Simulation summary

## ClFOPb₂ (Cmme), (001) plane strained biaxially by +0.8%
GGA-PBE results
largest O–ligand distance in the first coordination shell: 2.345 Å
strain perpendicular to the (001) plane: -0.384 %